Relaxed structures from a DFT study of interstitial Cl at the 90° Shockley partial in Ge (Fd-3m)

They can include metastable forms and reference structures, such as a clean host or a free molecule. Learned potentials proposed many of the starting structures, and made any amorphous part.

The defect in the dipole's cell (ClGe576, charge -1), relaxed in r2SCAN:
577
Lattice="19.6666 -19.7399 -0.006 21.9507 19.7399 -0.0039 0 0 16.0607" pbc="T T T"
Ge 17.182 -13.561 0.034
Ge 24.106 -13.554 0.037
Ge 19.494 -12.737 0.029
Ge 26.371 -12.683 0.032
Ge 12.452 -10.29 0.028
Ge 19.462 -10.276 -0.007
Ge 14.791 -9.454 -0.006
Ge 10.131 -6.043 0.047
Ge 33.271 -3.128 0.021
Ge 32.091 3.508 0.046
Ge 32.073 6.035 0.037
Ge 34.405 6.944 0.035
Ge 27.412 9.459 0.015
Ge 22.743 10.288 -0.001
Ge 29.753 10.287 0.032
Ge 15.847 12.688 -0.001
Ge 22.714 12.749 0.026
Ge 18.112 13.564 0.015
Ge 25.025 13.574 0.042
Ge 18.021 16.015 0.047
Ge 21.938 -16.852 0.082
Ge 17.281 -16.023 0.066
Ge 7.8 -6.947 0.052
Ge 10.12 -3.52 0.07
Ge 5.283 -2.866 0.102
Ge 39.641 -0.412 0.121
Ge 37.285 0.41 0.136
Ge 36.923 2.871 0.068
Ge 9.035 3.033 0.118
Ge 4.539 3.733 0.093
Ge 24.927 16.034 0.075
Ge 20.287 16.865 0.064
Ge 4.949 -0.405 0.248
Ge 2.599 0.428 0.164
Ge 32.953 -0.731 0.262
Ge 9.485 0.656 0.546
Ge 30.579 -0.933 0.87
Ge 11.855 0.67 1.497
Ge 16.432 -0.417 1.78
Ge 25.799 0.439 1.849
Ge 29.776 -10.215 1.947
Ge 32.09 -7.074 1.941
Ge 27.544 -6.152 1.936
Ge 20.781 -3.699 1.923
Ge 27.617 -3.702 1.896
Ge 13.726 -3.631 1.903
Ge 29.967 -3.073 1.88
Ge 16.127 -2.866 1.904
Ge 23.118 -2.855 1.923
Ge 23.422 -0.404 1.883
Ge 18.787 0.414 1.857
Ge 19.088 2.865 1.908
Ge 26.065 2.89 1.945
Ge 12.301 3.051 1.869
Ge 21.42 3.712 1.93
Ge 14.613 3.756 1.888
Ge 14.674 6.196 1.928
Ge 16.976 6.995 1.948
Ge 10.119 7.11 1.944
Ge 20.667 -13.556 2.042
Ge 15.993 -12.748 2.038
Ge 22.959 -12.723 2.038
Ge 15.97 -10.274 2.006
Ge 22.924 -10.266 1.999
Ge 18.3 -9.455 1.996
Ge 11.287 -9.427 2.038
Ge 25.216 -9.418 1.99
Ge 18.336 -6.989 1.959
Ge 25.241 -6.969 1.956
Ge 11.302 -6.916 2.042
Ge 34.38 -6.277 2.016
Ge 20.667 -6.161 1.955
Ge 13.66 -6.117 1.96
Ge 28.47 3.619 1.986
Ge 28.544 6.112 1.995
Ge 21.536 6.174 1.96
Ge 30.905 6.913 2.04
Ge 23.866 7.004 1.976
Ge 17.002 9.438 1.977
Ge 30.917 9.425 2.039
Ge 23.905 9.469 2.004
Ge 12.431 10.249 1.95
Ge 19.293 10.284 1.992
Ge 26.234 10.291 2.019
Ge 19.259 12.738 2.021
Ge 26.213 12.762 2.045
Ge 21.551 13.573 2.036
Ge 18.484 -16.845 2.077
Ge 20.773 -16.013 2.081
Ge 13.666 -13.592 2.053
Ge 6.589 -6.143 2.063
Ge 34.346 -3.859 2.064
Ge 6.512 -3.668 2.098
Ge 36.554 -2.898 2.061
Ge 8.829 -2.766 2.115
Ge 40.771 0.433 2.119
Ge 33.364 2.755 2.091
Ge 5.686 2.9 2.111
Ge 35.686 3.671 2.073
Ge 7.907 3.832 2.112
Ge 7.849 6.264 2.052
Ge 21.451 16.029 2.068
Ge 23.74 16.862 2.087
Ge 1.492 -0.413 2.159
Ge 36.206 -0.441 2.167
Ge 33.831 0.296 2.31
Ge 6.054 0.448 2.284
Ge 8.431 -0.323 2.479
Cl 30.535 0.698 2.459
Ge 12.919 -0.311 3.58
Ge 15.313 0.424 3.759
Ge 28.642 -6.994 3.949
Ge 30.954 -6.271 3.938
Ge 17.281 -3.7 3.917
Ge 24.235 -3.68 3.933
Ge 19.64 -2.875 3.923
Ge 26.563 -2.859 3.929
Ge 12.556 -2.762 3.901
Ge 19.918 -0.42 3.862
Ge 26.825 -0.402 3.905
Ge 22.27 0.428 3.881
Ge 15.661 2.87 3.886
Ge 22.553 2.884 3.934
Ge 17.978 3.696 3.916
Ge 11.252 3.937 3.901
Ge 11.259 6.338 3.939
Ge 13.574 7.04 3.939
Ge 17.189 -13.556 4.049
Ge 19.5 -12.733 4.044
Ge 26.374 -12.676 4.047
Ge 12.455 -10.282 4.045
Ge 19.466 -10.271 4.008
Ge 26.346 -10.239 4.002
Ge 14.794 -9.449 4.01
Ge 21.777 -9.441 4.002
Ge 28.635 -9.419 3.956
Ge 14.824 -6.965 3.971
Ge 21.811 -6.981 3.967
Ge 17.178 -6.166 3.961
Ge 24.122 -6.139 3.963
Ge 31.005 -3.855 3.961
Ge 24.91 3.717 3.955
Ge 18.087 6.154 3.953
Ge 25.022 6.183 3.982
Ge 20.397 6.997 3.969
Ge 27.376 6.986 4
Ge 13.579 9.459 3.956
Ge 20.434 9.457 3.998
Ge 27.41 9.468 4.022
Ge 15.876 10.253 3.992
Ge 22.744 10.289 4.013
Ge 29.753 10.292 4.046
Ge 15.85 12.681 4.03
Ge 22.714 12.75 4.042
Ge 18.114 13.561 4.033
Ge 21.939 -16.85 4.097
Ge 17.291 -16.017 4.078
Ge 24.108 -13.55 4.053
Ge 7.8 -6.944 4.066
Ge 10.132 -6.041 4.062
Ge 10.12 -3.518 4.084
Ge 33.255 -3.005 4.076
Ge 5.282 -2.866 4.117
Ge 39.676 -0.41 4.125
Ge 37.34 0.423 4.14
Ge 36.937 2.879 4.082
Ge 9.035 3.033 4.132
Ge 29.549 2.958 4.14
Ge 32.074 3.532 4.101
Ge 4.54 3.736 4.108
Ge 32.076 6.052 4.061
Ge 34.409 6.955 4.056
Ge 25.025 13.575 4.056
Ge 18.029 16.012 4.071
Ge 24.927 16.034 4.09
Ge 20.295 16.864 4.081
Ge 2.597 0.428 4.181
Ge 4.947 -0.405 4.265
Ge 32.836 -0.618 4.412
Ge 29.099 0.513 4.401
Ge 9.483 0.655 4.56
Ge 11.855 0.67 5.511
Ge 16.436 -0.416 5.789
Ge 20.776 -3.7 5.935
Ge 27.62 -3.715 5.949
Ge 13.728 -3.629 5.917
Ge 16.13 -2.865 5.917
Ge 23.108 -2.855 5.937
Ge 30.608 -0.611 5.949
Ge 23.348 -0.398 5.907
Ge 18.794 0.412 5.861
Ge 25.69 0.441 5.916
Ge 19.089 2.863 5.92
Ge 12.301 3.051 5.883
Ge 21.419 3.71 5.942
Ge 14.613 3.755 5.901
Ge 14.675 6.194 5.94
Ge 15.974 -10.27 6.021
Ge 22.922 -10.269 6.014
Ge 29.777 -10.214 5.96
Ge 18.302 -9.452 6.011
Ge 25.212 -9.421 6.006
Ge 32.086 -7.072 5.954
Ge 18.335 -6.987 5.973
Ge 25.239 -6.974 5.975
Ge 34.371 -6.257 6.03
Ge 20.664 -6.161 5.97
Ge 27.54 -6.158 5.959
Ge 13.663 -6.114 5.975
Ge 29.929 -2.974 5.952
Ge 26.033 2.899 5.979
Ge 21.537 6.172 5.973
Ge 16.977 6.993 5.965
Ge 23.866 7.005 5.991
Ge 10.119 7.111 5.957
Ge 17.004 9.437 5.997
Ge 23.905 9.47 6.018
Ge 12.433 10.251 5.959
Ge 19.293 10.284 6.009
Ge 26.234 10.292 6.034
Ge 19.26 12.739 6.04
Ge 18.482 -16.848 6.094
Ge 20.772 -16.015 6.097
Ge 13.679 -13.582 6.068
Ge 20.666 -13.558 6.058
Ge 16.001 -12.741 6.053
Ge 22.958 -12.725 6.054
Ge 11.29 -9.419 6.056
Ge 11.305 -6.91 6.058
Ge 6.59 -6.143 6.079
Ge 34.33 -3.836 6.082
Ge 6.512 -3.667 6.114
Ge 36.553 -2.902 6.077
Ge 8.829 -2.766 6.13
Ge 40.764 0.43 6.146
Ge 33.406 2.771 6.1
Ge 5.687 2.9 6.127
Ge 35.711 3.687 6.086
Ge 7.907 3.832 6.127
Ge 28.391 3.785 6.108
Ge 28.512 6.23 6.053
Ge 7.849 6.264 6.066
Ge 30.902 6.935 6.063
Ge 30.92 9.44 6.058
Ge 26.213 12.763 6.06
Ge 21.552 13.573 6.053
Ge 21.454 16.029 6.087
Ge 23.742 16.862 6.104
Ge 1.488 -0.413 6.179
Ge 36.288 -0.441 6.159
Ge 6.053 0.448 6.3
Ge 33.975 0.356 6.32
Ge 8.43 -0.323 6.495
Ge 12.922 -0.311 7.594
Ge 29.167 0.321 7.81
Ge 15.318 0.423 7.772
Ge 17.278 -3.701 7.932
Ge 19.636 -2.877 7.938
Ge 26.525 -2.852 7.943
Ge 12.559 -2.761 7.916
Ge 19.891 -0.421 7.886
Ge 26.801 -0.4 7.909
Ge 22.227 0.433 7.91
Ge 15.662 2.868 7.9
Ge 17.98 3.691 7.93
Ge 11.254 3.937 7.916
Ge 19.463 -10.275 8.024
Ge 26.339 -10.251 8.017
Ge 14.791 -9.452 8.025
Ge 21.773 -9.446 8.017
Ge 28.628 -9.436 7.971
Ge 14.822 -6.968 7.987
Ge 21.803 -6.986 7.982
Ge 28.633 -7.019 7.965
Ge 30.947 -6.315 7.962
Ge 17.175 -6.168 7.976
Ge 24.111 -6.144 7.977
Ge 30.965 -3.919 7.951
Ge 24.215 -3.687 7.951
Ge 29.596 2.776 8.013
Ge 22.534 2.887 7.958
Ge 24.886 3.724 7.983
Ge 18.09 6.148 7.966
Ge 25.013 6.192 8.004
Ge 11.26 6.339 7.952
Ge 13.575 7.039 7.951
Ge 20.398 6.994 7.983
Ge 13.581 9.458 7.965
Ge 20.436 9.454 8.012
Ge 15.874 10.262 8.007
Ge 22.745 10.288 8.029
Ge 15.844 12.695 8.042
Ge 18.112 13.566 8.05
Ge 21.937 -16.854 8.114
Ge 17.288 -16.024 8.096
Ge 17.187 -13.562 8.065
Ge 24.105 -13.555 8.068
Ge 19.497 -12.737 8.06
Ge 26.37 -12.684 8.062
Ge 12.453 -10.289 8.06
Ge 7.801 -6.939 8.084
Ge 10.133 -6.038 8.079
Ge 10.121 -3.516 8.1
Ge 33.19 -2.999 8.065
Ge 5.284 -2.866 8.134
Ge 36.935 2.868 8.098
Ge 9.036 3.033 8.146
Ge 32.067 3.508 8.074
Ge 4.538 3.732 8.123
Ge 32.068 6.034 8.067
Ge 34.403 6.944 8.067
Ge 27.352 7.04 8.053
Ge 27.398 9.505 8.059
Ge 29.752 10.298 8.067
Ge 22.716 12.749 8.057
Ge 25.027 13.574 8.073
Ge 18.026 16.018 8.089
Ge 24.929 16.034 8.106
Ge 20.294 16.865 8.1
Ge 32.644 -0.604 8.175
Ge 39.668 -0.411 8.161
Ge 2.594 0.425 8.201
Ge 37.322 0.407 8.184
Ge 4.946 -0.405 8.282
Ge 9.486 0.655 8.575
Ge 11.858 0.669 9.527
Ge 30.393 -0.574 9.712
Ge 16.428 -0.416 9.811
Ge 27.6 -3.738 9.942
Ge 13.727 -3.631 9.933
Ge 29.895 -2.973 9.912
Ge 16.128 -2.867 9.934
Ge 23.328 -0.402 9.918
Ge 18.781 0.412 9.887
Ge 25.66 0.435 9.9
Ge 19.081 2.863 9.941
Ge 12.301 3.051 9.899
Ge 14.614 3.753 9.916
Ge 15.968 -10.279 10.035
Ge 22.915 -10.276 10.029
Ge 29.777 -10.221 9.974
Ge 18.296 -9.458 10.026
Ge 25.204 -9.431 10.02
Ge 32.094 -7.097 9.964
Ge 18.33 -6.993 9.989
Ge 25.226 -6.988 9.987
Ge 20.658 -6.166 9.985
Ge 27.522 -6.175 9.966
Ge 34.361 -6.234 10.037
Ge 13.661 -6.117 9.99
Ge 20.766 -3.704 9.953
Ge 23.094 -2.859 9.954
Ge 26.047 2.881 9.975
Ge 21.408 3.713 9.966
Ge 28.448 3.672 10.005
Ge 28.528 6.149 10.03
Ge 14.676 6.191 9.953
Ge 21.532 6.174 9.993
Ge 16.979 6.988 9.977
Ge 23.859 7.01 10.012
Ge 10.119 7.105 9.973
Ge 17.006 9.429 10.004
Ge 23.902 9.474 10.038
Ge 12.437 10.232 9.975
Ge 19.294 10.281 10.022
Ge 18.483 -16.85 10.11
Ge 20.771 -16.018 10.114
Ge 13.665 -13.603 10.079
Ge 20.663 -13.562 10.074
Ge 15.989 -12.753 10.065
Ge 22.954 -12.731 10.069
Ge 11.287 -9.426 10.069
Ge 11.303 -6.915 10.073
Ge 6.59 -6.14 10.097
Ge 34.309 -3.8 10.066
Ge 6.513 -3.666 10.131
Ge 36.537 -2.882 10.085
Ge 8.831 -2.765 10.147
Ge 33.36 2.746 10.091
Ge 5.686 2.899 10.143
Ge 35.681 3.659 10.091
Ge 7.907 3.829 10.142
Ge 7.848 6.26 10.081
Ge 30.9 6.915 10.069
Ge 30.919 9.426 10.071
Ge 26.226 10.31 10.066
Ge 19.262 12.736 10.051
Ge 26.21 12.775 10.085
Ge 21.554 13.571 10.068
Ge 21.456 16.027 10.1
Ge 23.743 16.86 10.12
Ge 1.49 -0.415 10.203
Ge 36.148 -0.432 10.169
Ge 33.73 0.274 10.205
Ge 40.767 0.428 10.169
Ge 6.054 0.447 10.316
Ge 8.432 -0.322 10.511
Ge 12.922 -0.311 11.613
Ge 29.107 0.34 11.602
Ge 15.316 0.424 11.795
Ge 30.951 -3.929 11.906
Ge 26.523 -2.864 11.939
Ge 12.558 -2.762 11.932
Ge 19.891 -0.421 11.907
Ge 26.768 -0.409 11.883
Ge 22.228 0.431 11.928
Ge 15.659 2.87 11.92
Ge 11.253 3.935 11.932
Ge 19.459 -10.279 12.039
Ge 26.337 -10.254 12.03
Ge 14.789 -9.456 12.039
Ge 21.769 -9.449 12.032
Ge 28.627 -9.443 11.984
Ge 14.821 -6.971 12.002
Ge 21.799 -6.99 11.998
Ge 28.629 -7.026 11.969
Ge 30.945 -6.327 11.955
Ge 17.173 -6.17 11.992
Ge 24.107 -6.15 11.99
Ge 17.275 -3.703 11.95
Ge 24.21 -3.693 11.963
Ge 19.632 -2.878 11.957
Ge 29.601 2.761 11.987
Ge 22.543 2.884 11.969
Ge 17.976 3.693 11.951
Ge 24.901 3.719 11.98
Ge 18.087 6.15 11.985
Ge 25.018 6.184 12.015
Ge 11.259 6.337 11.968
Ge 13.577 7.029 11.967
Ge 20.395 6.995 12.003
Ge 27.369 6.992 12.037
Ge 13.584 9.445 11.98
Ge 20.433 9.455 12.03
Ge 15.876 10.252 12.009
Ge 22.742 10.289 12.048
Ge 15.851 12.682 12.029
Ge 21.937 -16.854 12.13
Ge 17.281 -16.025 12.107
Ge 17.181 -13.564 12.078
Ge 24.104 -13.557 12.083
Ge 19.492 -12.74 12.074
Ge 26.369 -12.687 12.077
Ge 12.45 -10.294 12.073
Ge 7.801 -6.946 12.098
Ge 10.132 -6.042 12.093
Ge 10.122 -3.519 12.116
Ge 33.173 -3.017 12.083
Ge 36.926 2.867 12.105
Ge 32.069 3.492 12.082
Ge 4.538 3.731 12.14
Ge 32.067 6.023 12.082
Ge 34.399 6.939 12.078
Ge 27.408 9.472 12.062
Ge 29.753 10.29 12.079
Ge 22.715 12.749 12.075
Ge 18.113 13.564 12.058
Ge 25.024 13.579 12.096
Ge 18.025 16.017 12.083
Ge 24.927 16.037 12.126
Ge 20.29 16.864 12.106
Ge 5.284 -2.865 12.151
Ge 39.634 -0.414 12.163
Ge 2.598 0.426 12.219
Ge 37.277 0.406 12.165
Ge 9.035 3.032 12.162
Ge 32.653 -0.626 12.306
Ge 4.949 -0.405 12.3
Ge 9.485 0.655 12.591
Ge 30.31 -0.645 13.42
Ge 11.855 0.67 13.542
Ge 16.434 -0.417 13.831
Ge 27.602 -3.742 13.942
Ge 13.727 -3.632 13.95
Ge 29.918 -3.03 13.897
Ge 23.343 -0.403 13.932
Ge 18.79 0.411 13.911
Ge 25.679 0.439 13.9
Ge 12.3 3.051 13.916
Ge 14.612 3.755 13.936
Ge 22.916 -10.275 14.044
Ge 29.775 -10.221 13.989
Ge 18.296 -9.458 14.042
Ge 25.207 -9.431 14.034
Ge 32.099 -7.103 13.96
Ge 18.33 -6.993 14.005
Ge 25.229 -6.986 13.999
Ge 34.38 -6.28 14.033
Ge 20.659 -6.166 14.001
Ge 27.53 -6.181 13.975
Ge 13.66 -6.118 14.005
Ge 34.345 -3.86 14.043
Ge 20.768 -3.704 13.97
Ge 16.128 -2.867 13.951
Ge 23.097 -2.859 13.966
Ge 19.088 2.863 13.957
Ge 26.049 2.883 13.983
Ge 28.455 3.649 14.003
Ge 21.419 3.71 13.979
Ge 28.532 6.132 14.035
Ge 14.674 6.194 13.975
Ge 21.536 6.172 14.008
Ge 16.976 6.995 13.994
Ge 23.865 7.003 14.025
Ge 10.118 7.105 13.989
Ge 17.001 9.438 14.02
Ge 12.437 10.227 13.984
Ge 19.291 10.285 14.038
Ge 18.474 -16.849 14.123
Ge 20.766 -16.018 14.128
Ge 13.665 -13.597 14.093
Ge 20.661 -13.562 14.088
Ge 15.99 -12.752 14.081
Ge 22.953 -12.73 14.084
Ge 15.967 -10.278 14.051
Ge 11.286 -9.428 14.083
Ge 11.302 -6.917 14.088
Ge 6.59 -6.144 14.111
Ge 6.513 -3.669 14.145
Ge 36.551 -2.899 14.09
Ge 33.375 2.756 14.116
Ge 35.694 3.667 14.108
Ge 7.848 6.261 14.097
Ge 30.9 6.91 14.081
Ge 30.918 9.422 14.085
Ge 23.905 9.468 14.052
Ge 26.235 10.287 14.072
Ge 19.257 12.739 14.065
Ge 26.214 12.759 14.096
Ge 21.549 13.574 14.083
Ge 21.449 16.03 14.113
Ge 23.737 16.864 14.136
Ge 8.83 -2.767 14.162
Ge 1.477 -0.413 14.212
Ge 36.19 -0.442 14.19
Ge 33.81 0.297 14.241
Ge 40.745 0.427 14.172
Ge 5.688 2.899 14.158
Ge 7.908 3.83 14.158
Ge 6.059 0.448 14.331
Ge 8.434 -0.323 14.527
Ge 29.216 0.349 15.434
Ge 12.919 -0.312 15.627
Ge 26.857 -0.416 15.846
Ge 15.313 0.424 15.808
Ge 31.002 -3.954 15.914
Ge 26.541 -2.861 15.939
Ge 12.556 -2.763 15.947
Ge 19.912 -0.421 15.928
Ge 15.661 2.869 15.934
Ge 11.252 3.937 15.948
Ge 26.34 -10.249 16.046
Ge 21.773 -9.446 16.047
Ge 28.629 -9.437 16.002
Ge 14.822 -6.968 16.018
Ge 21.806 -6.986 16.012
Ge 28.631 -7.017 15.987
Ge 30.957 -6.351 15.96
Ge 17.175 -6.168 16.008
Ge 24.117 -6.145 16.004
Ge 17.278 -3.702 15.966
Ge 24.22 -3.687 15.974
Ge 19.638 -2.876 15.974
Ge 22.262 0.429 15.952
Ge 29.639 2.764 15.994
Ge 22.552 2.884 15.985
Ge 17.978 3.696 15.964
Ge 24.911 3.714 15.997
Ge 18.087 6.154 15.998
Ge 25.022 6.18 16.03
Ge 11.259 6.339 15.985
Ge 13.574 7.041 15.986
Ge 20.396 6.996 16.015
Ge 13.578 9.461 16.003
Ge 20.433 9.456 16.043
Ge 15.874 10.258 16.031
Ge 27.379 6.973 16.051
